DFT results

Compound	Symmetry	System	Method	Remark	Result
MgHfBi	-	slab model of the (100) surface, t_film ≈ 11 Å, surface ∥ parent {110}_tet	LDA	-	density of states within about 0.2 eV of the Fermi level 0.478 states/eV per atom
tetragonal AgAl₃As₂Te₂	P-4m2, No. 115	-	PBEsol	-	volume 26 Å³ per atom
tetragonal Si₄CGe₃	P-4m2, No. 115	-	PET-MAD-S 1.6 (machine-learned potential)	-	volume 18 Å³ per atom
trigonal ZrNbAlC	P-3m1, No. 164	-	rev-vdW-DF2	-	density of states within about 0.4 eV of the Fermi level 0.388 states/eV per atom
orthorhombic K₂Pd₃Se₄	Fddd, No. 70	neutral Pd-on-Se antisite, supercell of 36 atoms	HSE06	-	computed widest gap near the Fermi level 1.326 eV; computed gap between filled and empty levels 1.326 eV
beta-KBH₄ (100) surface	-	film thickness 11.6 Å	HSE06	-	ionization energy 7.4 eV
tetragonal RaMnSbF (100) surface	P4/nmm, No. 129	film thickness 4.5 Å	PBEsol	not the ground state	magnetic moment 0.9 μB per atom
hexagonal SrMg₅	P6/mmm, No. 191	-	PBEsol	-	bulk modulus 31 GPa
trigonal V₁₀Ge₇	P-31m, No. 162	-	LDA	doubtful: it includes the strain energy of another functional's geometry	formation energy -0.4 eV per atom
tetragonal VNi₂Al₃ (110) surface	P4/mmm, No. 123	film thickness 3.9 Å	r2SCAN	-	work function 4.5 eV
tetragonal Zr₂AuGe₂ (100) surface	P4/mbm, No. 127	film thickness 6.8 Å	MS1	-	work function 3.4 eV
trigonal ScInAlN₃	P3m1, No. 156	Pb replacing In (site 1 of 2), substituted fraction x = 1/6	LDA	doubtful: the moment doesn't fit the electron count, so bands are partly filled on this k-mesh	net spin moment of the cell 0.875 μB; largest spin moment on one atom 0.232 μB
rhombohedral Ti₂PS₂	R-3m, No. 166	Hf replacing Ti, substituted fraction x = 1/14	r2SCAN	doubtful: it includes the strain energy of another functional's geometry	substitution energy -0.5 eV
monoclinic InGa₄PN₃Sb	Cm, No. 8	-	PET-OMat-S (machine-learned potential)	-	bulk modulus 93 GPa
hexagonal Ti₂NSb	P6₃/mmc, No. 194	-	r2SCAN	-	volume 15 Å³ per atom
Y₂PtTe	-	slab model of the (11-20) surface, film thickness ~10 Å, plane indexed on the ordered lattice	PBEsol	-	lattice constant a 7.083 Å; lattice constant b 7.582 Å; mean distance to the nearest neighbour 2.810 Å; height between the outermost atoms 8.624 Å
rhombohedral Sr₂NH	R-3m, No. 166	neutral Cu in an interstitial position, 28-atom supercell, elemental reference states	PBEsol	-	formation energy 2.7 eV
tetragonal V₂CrCo	P4/mmm, No. 123	-	PBEsol+DMFT	-	largest lasting moment of a d shell in the paramagnet 0.467 μB; largest instantaneous moment of a d shell 1.891 μB
monoclinic In₆GaPAs₆	Cm, No. 8	-	HSE06	-	computed widest gap near the Fermi level 0.340 eV; computed gap between filled and empty levels 0.340 eV
hexagonal Ti	P6/mmm, No. 191	Cr substitutional (11-fold site), substituted fraction x = 1/36	MACE-MPA-0 (machine-learned potential)	-	substitution energy 0.7 eV
Ni3Fe	P4/nmm	(100) surface, 3.7 Å film	PBEsol	-	density of states within about 0.2 eV of the Fermi level 1.448 states/eV per atom; spin polarisation near the Fermi level -76.26 %; largest spin moment on one atom 2.807 μB
hexagonal ScSe	P-6m2, No. 187	I replacing Se, substituted fraction x = 1/18	r2SCAN+SOC	doubtful: it includes the strain energy of another functional's geometry	substitution energy 1.9 eV
KHfO3	C2/c	(010) surface, 11.4 Å film	r2SCAN	-	electron affinity 1.9 eV
monoclinic ordered Ge₀.₇₅Si₀.₂₅C	Pm, No. 6	neutral vacancy on the C sublattice (site 1 of 4), 32-atom supercell, elemental reference states	SOGGA	doubtful: it includes the strain energy of another functional's geometry	formation energy -0.7 eV
tetragonal RbMnCl₂Br	I4/mcm, No. 140	neutral vacancy on the Mn sublattice, supercell of 40 atoms	HSE06	-	computed widest gap near the Fermi level 2.252 eV; computed gap between filled and empty levels 0.989 eV; net spin moment of the cell 3 μB; largest spin moment on one atom 4.596 μB
cubic NaCaP (110) surface	F-43m, No. 216	film thickness 19.0 Å	r2SCAN	-	surface energy 0.7 J/m²
stannite Ag₂CdSnSe₄	-	P replacing Se, substituted fraction x = 1/20	B1WC	doubtful	computed widest gap near the Fermi level 0.720 eV; computed gap between filled and empty levels 0.720 eV
tetragonal TaNi₂Al₃ (110) surface	P4/mmm, No. 123	film thickness 8.1 Å	HSE06	doubtful: it includes the strain energy of another functional's geometry	surface energy 2.0 J/m²
Ni2AgSn4	R-3m	Mn substituting for Ni, 1 in 8	PET-OMat-S (machine-learned potential)	-	substitution energy 1.0 eV
MgSc2Si2	P4/mbm	Y substituting for Sc, 1 in 12	PET-OMat-S (machine-learned potential)	-	substitution energy -0.1 eV
AgCuAl3	P-3m1	Pd substituting for Ag, 1 in 8	BEEF-vdW	-	density of states within about 0.4 eV of the Fermi level 0.290 states/eV per atom
orthorhombic Nb₅Si₂P	Fmmm, No. 69	Sb replacing P, substituted fraction x = 1/4	r2SCAN	-	density of states within about 0.4 eV of the Fermi level 0.495 states/eV per atom